We ran harmonic transition-state theory on r2SCAN+rVV10//rev-vdW-DF2 on the reaction Ir(Me-amd)* + H* → Ir* + HMe-amd* on Si-terminated IrSi(011) (axes b < a < c) (HMe-amd: N,N'-dimethylacetamidine, Me-amd: N,N'-dimethylacetamidinate) (remark: the same calculation in rev-vdW-DF2 missed its lab check on barriers; the saddle is only one stage's, and another may be higher; a lower minimum lies just before the saddle; DFT didn't follow the whole path) and found that its log10 of the forward rate constant in s⁻¹ (200 °C, per site at unit coverages) is -0.4, its log10 of the forward rate constant in s⁻¹ (300 °C, per site at unit coverages) is 1.9 and its log10 of the forward rate constant in s⁻¹ (400 °C, per site at unit coverages) is 3.5.

We ran harmonic transition-state theory on r2SCAN+rVV10//rev-vdW-DF2 on the elementary step IrCl(CO)₂* → IrCl(CO)* + CO* on IrAl(110) with mixed Al/Ir termination (remark: the same calculation in rev-vdW-DF2 missed its lab check on barriers; the barrier may be too low, as DFT didn't follow the whole path) and found that its log10 of the forward rate constant in s⁻¹ (200 °C) is 11.8, its log10 of the forward rate constant in s⁻¹ (300 °C) is 11.9, its log10 of the forward rate constant in s⁻¹ (400 °C) is 12.0 and its log10 of the backward rate constant in s⁻¹ (300 °C, per site at unit coverages) is 5.1.

We ran harmonic transition-state theory on optB88-vdW//rev-vdW-DF2 on the breakup of surface-bound Mo(C₆H₆)₂ into adsorbed Mo(C₆H₆) and C₆H₆ fragments on the (110) face of molybdenum already carrying 4.6 NH per square nanometer (simulation cell of 1.75 nm² in the surface plane) (remark: the same calculation in rev-vdW-DF2 missed its lab check on clean surfaces' barriers; the saddle is mainly another motion than the bond's breaking; may be too fast, as any rise to the separated fragments isn't counted) and found that its log10 of the forward rate constant in s⁻¹ (200 °C) is 1.7, its log10 of the forward rate constant in s⁻¹ (300 °C) is 3.7 and its log10 of the forward rate constant in s⁻¹ (400 °C) is 5.0.

We ran harmonic transition-state theory on r2SCAN+rVV10//rev-vdW-DF2 on the reaction AlH3(N(CH3)3)* → AlH2(N(CH3)3)* + H* on Ir(111) precovered with 11.6 Al per nm² (simulation cell of 1.03 nm² in the surface plane) (remark: the same calculation in rev-vdW-DF2 missed its lab check on clean surfaces' barriers; the surface itself rearranges; an adsorbed state may be short-lived; the search may have missed a lower arrangement of the layer; no saddle, as the path falls straight to the products; may be too fast, as any rise to the separated fragments isn't counted) and found that its log10 of the forward rate constant in s⁻¹ (200 °C) is 12.9, its log10 of the forward rate constant in s⁻¹ (300 °C) is 12.9 and its log10 of the forward rate constant in s⁻¹ (400 °C) is 12.9.

We ran harmonic transition-state theory on RPBE//rev-vdW-DF2 on the reaction Al(N(CH₃)₂)* → Al* + N(CH₃)₂* on Al/Ni-terminated NiAl(110) (remark: the saddle has no imaginary mode on a rigid slab) and found that its log10 of the forward rate constant in s⁻¹ (200 °C) is -5.3, its log10 of the forward rate constant in s⁻¹ (300 °C) is -2.3, its log10 of the forward rate constant in s⁻¹ (400 °C) is -0.1 and its log10 of the backward rate constant in s⁻¹ (300 °C, per site at unit coverages) is 12.0.

We ran harmonic transition-state theory on optB88-vdW//rev-vdW-DF2 on surface decomposition of CHC* to C2* + H* on the Si termination of NbSi₂(101̄2) (remark: the same calculation in rev-vdW-DF2 missed its lab check on barriers) and found that its log10 of the forward rate constant in s⁻¹ (200 °C) is -2.8, its log10 of the forward rate constant in s⁻¹ (300 °C) is 0.0, its log10 of the forward rate constant in s⁻¹ (400 °C) is 2.0 and its log10 of the backward rate constant in s⁻¹ (300 °C, per site at unit coverages) is 5.0.

We ran harmonic transition-state theory on rev-vdW-DF2 on Mo(NH₂)(OH)_ads + H_ads → Mo(NH₂)_ads + H₂O_ads on Mo₂N(001) (β phase, Mo/N-terminated) (remark: this method missed its lab check on barriers; the program warned about an electronic state; a much lower path may exist) and found that its log10 of the forward rate constant in s⁻¹ (200 °C, per site at unit coverages) is -11.7, its log10 of the forward rate constant in s⁻¹ (300 °C, per site at unit coverages) is -7.3 and its log10 of the forward rate constant in s⁻¹ (400 °C, per site at unit coverages) is -4.2.

We ran harmonic transition-state theory on rev-vdW-DF2 on surface decomposition of SiF₂I₂* to SiFI₂* + F* on the Si termination of Mo₃Si(110) (remark: this method missed its lab check on barriers) and found that its log10 of the forward rate constant in s⁻¹ (200 °C) is -0.4, its log10 of the forward rate constant in s⁻¹ (300 °C) is 1.9, its log10 of the forward rate constant in s⁻¹ (400 °C) is 3.6, its log10 of the backward rate constant in s⁻¹ (300 °C, per site at unit coverages) is -1.6 and its log10 of the reaction probability per collision from the gas (300 °C) is -0.7.

When the elementary step Al(CH₂CHCH₂)I₂* → AlI₂* + CH₂CHCH₂* on RhAl(110) with mixed Al/Rh termination is calculated with harmonic transition-state theory on optB88-vdW//rev-vdW-DF2 (remark: the same calculation in rev-vdW-DF2 missed its lab check on barriers), the log10 of the forward rate constant in s⁻¹ (200 °C) is 1.7, the log10 of the forward rate constant in s⁻¹ (300 °C) is 3.8, the log10 of the forward rate constant in s⁻¹ (400 °C) is 5.2 and the log10 of the reaction probability per collision from the gas (300 °C) is 0.0.

We ran harmonic transition-state theory on rev-vdW-DF2 on the surface step NH₂* + O* → NH* + OH* on the (111) face of nickel (remark: this method missed its lab check on barriers) and found that its log10 of the forward rate constant in s⁻¹ (200 °C, per site at unit coverages) is 4.0, its log10 of the forward rate constant in s⁻¹ (300 °C, per site at unit coverages) is 5.6, its log10 of the forward rate constant in s⁻¹ (400 °C, per site at unit coverages) is 6.7 and its log10 of the backward rate constant in s⁻¹ (300 °C, per site at unit coverages) is 3.9.

When the reaction Rh(Me-amd)* + H* → Rh* + HMe-amd* on Rh(111) (HMe-amd: N,N'-dimethylacetamidine, Me-amd: N,N'-dimethylacetamidinate) is calculated with harmonic transition-state theory on RPBE//rev-vdW-DF2 (remark: the saddle is only one stage's, and another may be higher; DFT didn't follow the whole path), the log10 of the forward rate constant in s⁻¹ (200 °C, per site at unit coverages) is 8.3, the log10 of the forward rate constant in s⁻¹ (300 °C, per site at unit coverages) is 9.0, the log10 of the forward rate constant in s⁻¹ (400 °C, per site at unit coverages) is 9.5 and the log10 of the backward rate constant in s⁻¹ (300 °C, per site at unit coverages) is 13.1.

When the reaction Al(Me-amd)Cl* → AlCl* + Me-amd* on Al-terminated RuAl(100) (Me-amd: N,N'-dimethylacetamidinate) is calculated with harmonic transition-state theory on r2SCAN+rVV10//rev-vdW-DF2 (remark: the same calculation in rev-vdW-DF2 missed its lab check on barriers), the log10 of the forward rate constant in s⁻¹ (200 °C) is 7.9, the log10 of the forward rate constant in s⁻¹ (300 °C) is 9.1, the log10 of the forward rate constant in s⁻¹ (400 °C) is 9.9 and the log10 of the backward rate constant in s⁻¹ (300 °C, per site at unit coverages) is 9.5.

When the reaction RuCl₂(CO)₃* → RuCl(CO)₃* + Cl* on Ru/Si-terminated CsCl-type RuSi(110) is calculated with harmonic transition-state theory on rev-vdW-DF2 (remark: this method missed its lab check on barriers), the log10 of the forward rate constant in s⁻¹ (200 °C) is 10.1, the log10 of the forward rate constant in s⁻¹ (300 °C) is 10.6, the log10 of the forward rate constant in s⁻¹ (400 °C) is 11.0, the log10 of the backward rate constant in s⁻¹ (300 °C, per site at unit coverages) is 8.9 and the log10 of the reaction probability per collision from the gas (300 °C) is 0.0.

We ran harmonic transition-state theory on rev-vdW-DF2 on surface decomposition of C₂H₄* to CH₂CH* + H* on the Si termination of TaSi₂(101̄2) (remark: this method missed its lab check on barriers) and found that its log10 of the forward rate constant in s⁻¹ (200 °C) is 6.8, its log10 of the forward rate constant in s⁻¹ (300 °C) is 8.0, its log10 of the forward rate constant in s⁻¹ (400 °C) is 8.8, its log10 of the backward rate constant in s⁻¹ (300 °C, per site at unit coverages) is 6.0 and its log10 of the reaction probability per collision from the gas (300 °C) is -0.5.

When the reaction SiHF2* → SiF2* + H* on Si/Ti-terminated C54-TiSi2(131) (axes a < b < c) is calculated with harmonic transition-state theory on optB88-vdW//rev-vdW-DF2 (remark: the same calculation in rev-vdW-DF2 missed its lab check on barriers), the log10 of the forward rate constant in s⁻¹ (200 °C) is 7.7, the log10 of the forward rate constant in s⁻¹ (300 °C) is 8.8, the log10 of the forward rate constant in s⁻¹ (400 °C) is 9.5 and the log10 of the backward rate constant in s⁻¹ (300 °C, per site at unit coverages) is 9.5.

When the bond scission of adsorbed Ru(CH₂CHCH₂)₂ that gives Ru(CH₂CHCH₂)(CH₂CCH₂)* and H* on ruthenium (0001) is calculated with harmonic transition-state theory on rev-vdW-DF2 (remark: this method missed its lab check on barriers; the barrier may be far too high, as the path may not begin at the reactant's lowest pose), the log10 of the forward rate constant in s⁻¹ (200 °C) is 7.7, the log10 of the forward rate constant in s⁻¹ (300 °C) is 8.7, the log10 of the forward rate constant in s⁻¹ (400 °C) is 9.4 and the log10 of the backward rate constant in s⁻¹ (300 °C, per site at unit coverages) is 4.2.

When the reaction ZrCl2* → ZrCl* + Cl* on Si-terminated ZrSi2(021) (axes c < a < b) is calculated with harmonic transition-state theory on optB88-vdW//rev-vdW-DF2 (remark: the same calculation in rev-vdW-DF2 missed its lab check on barriers; the barrier may be too low, as DFT didn't follow the whole path), the log10 of the forward rate constant in s⁻¹ (200 °C) is 3.8, the log10 of the forward rate constant in s⁻¹ (300 °C) is 5.4, the log10 of the forward rate constant in s⁻¹ (400 °C) is 6.5 and the log10 of the backward rate constant in s⁻¹ (300 °C, per site at unit coverages) is 6.2.

When bond scission in cyclo[C(CH₂CH₃)(SiH₂)CHCHCHCH]* giving (EtCp)* and SiH₂* on the Ni-terminated (100) facet of δ-Ni₂Si (cell edges b < a < c) is calculated with harmonic transition-state theory on RPBE//rev-vdW-DF2, the log10 of the forward rate constant in s⁻¹ (200 °C) is 4.2, the log10 of the forward rate constant in s⁻¹ (300 °C) is 5.9, the log10 of the forward rate constant in s⁻¹ (400 °C) is 7.1 and the log10 of the backward rate constant in s⁻¹ (300 °C, per site at unit coverages) is 3.6.

We ran harmonic transition-state theory on optB88-vdW//rev-vdW-DF2 on the reaction CH3CC* → CH2CC* + H* on Si-terminated NiSi2(111) (remark: the same calculation in rev-vdW-DF2 missed its lab check on barriers) and found that its log10 of the forward rate constant in s⁻¹ (200 °C) is 0.7, its log10 of the forward rate constant in s⁻¹ (300 °C) is 2.7, its log10 of the forward rate constant in s⁻¹ (400 °C) is 4.1 and its log10 of the backward rate constant in s⁻¹ (300 °C, per site at unit coverages) is 3.8.

We ran harmonic transition-state theory on optB88-vdW//rev-vdW-DF2 on decomposition of adsorbed Al(CH₃)I₂ to adsorbed AlI₂ and adsorbed CH₃ on Al-terminated θ-CuAl₂(001) (remark: the same calculation in rev-vdW-DF2 missed its lab check on barriers) and found that its log10 of the forward rate constant in s⁻¹ (200 °C) is 3.8, its log10 of the forward rate constant in s⁻¹ (300 °C) is 5.2, its log10 of the forward rate constant in s⁻¹ (400 °C) is 6.3, its log10 of the backward rate constant in s⁻¹ (300 °C, per site at unit coverages) is 5.6 and its log10 of the reaction probability per collision from the gas (300 °C) is 0.0.

We ran harmonic transition-state theory on RPBE//rev-vdW-DF2 on the elementary step Ti(NH₃)F* → TiF* + NH₃* on TiN(100) with mixed N/Ti termination and found that its log10 of the forward rate constant in s⁻¹ (200 °C) is 8.8, its log10 of the forward rate constant in s⁻¹ (300 °C) is 9.5 and its log10 of the forward rate constant in s⁻¹ (400 °C) is 10.1.

When C₂H₆* → 2 CH₃* on the Si-terminated PtSi(011) surface (b < a < c) is calculated with harmonic transition-state theory on rev-vdW-DF2 (remark: this method missed its lab check on barriers), the log10 of the forward rate constant in s⁻¹ (200 °C) is -7.2, the log10 of the forward rate constant in s⁻¹ (300 °C) is -3.8, the log10 of the forward rate constant in s⁻¹ (400 °C) is -1.3, the log10 of the backward rate constant in s⁻¹ (300 °C, per site at unit coverages) is -17.1 and the log10 of the reaction probability per collision from the gas (300 °C) is -15.7.

We ran harmonic transition-state theory on rev-vdW-DF2 on H₂* + Br* → HBr* + H* on an Si-terminated tetragonal-phase WSi₂(112) slab (remark: this method missed its lab check on barriers) and found that its log10 of the forward rate constant in s⁻¹ (200 °C, per site at unit coverages) is -1.1, its log10 of the forward rate constant in s⁻¹ (300 °C, per site at unit coverages) is 0.7, its log10 of the forward rate constant in s⁻¹ (400 °C, per site at unit coverages) is 1.9 and its log10 of the backward rate constant in s⁻¹ (300 °C, per site at unit coverages) is 10.2.

We ran harmonic transition-state theory on optB88-vdW//rev-vdW-DF2 on the reaction Al(EtCp)Cl2* → Al(EtCp)Cl* + Cl* on Al/Co-terminated CoAl(110) (remark: the same calculation in rev-vdW-DF2 missed its lab check on barriers) and found that its log10 of the forward rate constant in s⁻¹ (200 °C) is 11.4, its log10 of the forward rate constant in s⁻¹ (300 °C) is 11.6, its log10 of the forward rate constant in s⁻¹ (400 °C) is 11.8, its log10 of the backward rate constant in s⁻¹ (300 °C, per site at unit coverages) is 10.5 and its log10 of the reaction probability per collision from the gas (300 °C) is 0.0.

When the bond scission of adsorbed CCHCH(O)CH₂CC that gives CCCH₂CH(O)CC* and H* on tungsten (110) is calculated with harmonic transition-state theory on r2SCAN+rVV10//rev-vdW-DF2 (remark: the same calculation in rev-vdW-DF2 missed its lab check on barriers), the log10 of the forward rate constant in s⁻¹ (200 °C) is 5.3, the log10 of the forward rate constant in s⁻¹ (300 °C) is 6.8, the log10 of the forward rate constant in s⁻¹ (400 °C) is 7.8 and the log10 of the backward rate constant in s⁻¹ (300 °C, per site at unit coverages) is 2.6.

When Rh(CH₂CHCH₂)(CH₂CHCH)* → Rh(CH₂CHCH₂)* + CH₂CHCH* over the Si-terminated (011) facet of RhSi (MnP-type structure, b < a < c) is calculated with harmonic transition-state theory on optB88-vdW//rev-vdW-DF2 (remark: the same calculation in rev-vdW-DF2 missed its lab check on barriers; the saddle has no imaginary mode on a rigid slab; the barrier may be too low, as DFT didn't follow the whole path), the log10 of the forward rate constant in s⁻¹ (200 °C) is 9.0, the log10 of the forward rate constant in s⁻¹ (300 °C) is 9.8, the log10 of the forward rate constant in s⁻¹ (400 °C) is 10.3 and the log10 of the backward rate constant in s⁻¹ (300 °C, per site at unit coverages) is 6.7.

When the reaction SiC* → C* + Si* on Si-terminated CoSi2(111) is calculated with harmonic transition-state theory on rev-vdW-DF2 (remark: this method missed its lab check on barriers), the log10 of the forward rate constant in s⁻¹ (200 °C) is 2.0, the log10 of the forward rate constant in s⁻¹ (300 °C) is 3.9 and the log10 of the forward rate constant in s⁻¹ (400 °C) is 5.2.

When CH₃Br* -> CH₃* + Br* on γ-TiAl(110) with Al termination is calculated with harmonic transition-state theory on optB88-vdW//rev-vdW-DF2 (remark: the same calculation in rev-vdW-DF2 missed its lab check on barriers), the log10 of the forward rate constant in s⁻¹ (200 °C) is 6.0, the log10 of the forward rate constant in s⁻¹ (300 °C) is 7.2, the log10 of the forward rate constant in s⁻¹ (400 °C) is 8.0, the log10 of the backward rate constant in s⁻¹ (300 °C, per site at unit coverages) is -4.6 and the log10 of the reaction probability per collision from the gas (300 °C) is -4.2.

When the splitting of adsorbed SiBr₂I into adsorbed SiBr₂ and one iodine adatom on the silicon-terminated (101̄1) plane of hexagonal MoSi₂ is calculated with harmonic transition-state theory on r2SCAN+rVV10//rev-vdW-DF2 (remark: the same calculation in rev-vdW-DF2 missed its lab check on barriers; the surface itself rearranges), the log10 of the forward rate constant in s⁻¹ (200 °C) is 11.6, the log10 of the forward rate constant in s⁻¹ (300 °C) is 11.8, the log10 of the forward rate constant in s⁻¹ (400 °C) is 12.0 and the log10 of the backward rate constant in s⁻¹ (300 °C, per site at unit coverages) is 4.0.

We ran harmonic transition-state theory on RPBE//rev-vdW-DF2 on the reaction Al(CH3)(Cp)* → Al(Cp)* + CH3* on Al/Sc-terminated Al3Sc(111) and found that its log10 of the forward rate constant in s⁻¹ (200 °C) is 6.0, its log10 of the forward rate constant in s⁻¹ (300 °C) is 7.2, its log10 of the forward rate constant in s⁻¹ (400 °C) is 8.0 and its log10 of the backward rate constant in s⁻¹ (300 °C, per site at unit coverages) is 4.2.